HSE06 gives TlPt2S3 in P-3m1 a theoretical E$_{g}$ of 1.58 eV.
HSE06 gives AcAg$_{2}$BS$_{4}$ in No. 23 a theoretical E$_{g}$ of 1.53 eV.
r2SCAN predicts that the Ba-Mn-Al compound BaMn$_{2}$Al$_{9}$ in No. 191 has a theoretical E$_{g}$ of 0.00 eV.
r2SCAN gives SrMgAgZn2 in Imm2 a theoretical E$_{g}$ of 0.00 eV.
HSE06 gives CdZn$_{3}$Te$_{4}$ (cadmium zinc telluride) in No. 215 a theoretical E$_{g}$ of 2.04 eV.
HSE06 gives RbKV$_{2}$O$_{6}$ (rubidium potassium vanadium oxide) in No. 15 a theoretical E$_{g}$ of 4.65 eV.
HSE06 predicts that LaCe$_{5}$N$_{6}$ (lanthanum cerium nitride) in No. 12 has a theoretical E$_{g}$ of 0.00 eV.
HSE06 predicts that Bi$_{2}$MgRhO$_{6}$ (bismuth magnesium rhodium oxide) in No. 14 has a theoretical E$_{g}$ of 0.58 eV.
r2SCAN gives the Mg-Au-Ga compound Mg$_{3}$Au$_{2}$Ga$_{2}$ in No. 65 a theoretical E$_{g}$ of 0.00 eV.
r2SCAN gives TlCoNbS$_{3}$ (thallium cobalt niobium sulfide) in No. 11 a theoretical E$_{g}$ of 0.05 eV.
r2SCAN gives Ti$_{4}$NiGaN$_{2}$ (titanium nickel gallium nitride) in No. 187 a theoretical E$_{g}$ of 0.00 eV.
HSE06 gives C$_{15}$H$_{15}$FN$_{4}$O$_{4}$ in No. 2 a theoretical E$_{g}$ of 4.07 eV.
HSE06 predicts that K2Ti2Sn2O7 in P-3m1 has a theoretical E$_{g}$ of 3.21 eV.
HSE06 predicts that ZnNi$_{3}$O$_{7}$ (zinc nickel oxide) in No. 148 has a theoretical E$_{g}$ of 2.68 eV.
HSE06 predicts that LiBaCeS3 in Cmcm has a theoretical E$_{g}$ of 2.46 eV.
HSE06 predicts that C8H10N8O2 in P21/c has a theoretical E$_{g}$ of 3.87 eV.